Computed values

Zn5S3Te2 [C2]; HSE06@PBE; calculated minimum direct band gap 2.536 eV
InGa2SbAs2 [P3m1], (11-20)-oriented surface, 6.4 Å thick film; HSE06; calculated minimum direct band gap 1.155 eV
BaGa2As2 [P21/c], (010)-oriented surface, 5.1 Å thick film; PBE0@PBE; calculated minimum direct band gap 2.175 eV
CsCNS, thin (100)-oriented layer, thickness of about 8 Å, with substitution of the outermost S by Te; PBE+D3(BJ); calculated minimum direct band gap 3.576 eV
TiSn2S4Se2 [Cm], 2D form, 1L; LDA; calculated minimum direct band gap 0.560 eV
rhombohedral Bi2Te3 [R-3m]; rev-vdW-DF2; calculated minimum direct band gap 0.260 eV [experimental value: smallest direct gap = 0.18 eV]
Pb3C2Ge [P3m1], (11-20)-oriented surface, 4.0 Å thick film; r²SCAN; calculated minimum direct band gap 0.726 eV
MgO, thin (110)-oriented layer, thickness of about 8 Å, with substitution of the outermost Mg by Cd; PBE+D3(BJ); calculated minimum direct band gap 0.954 eV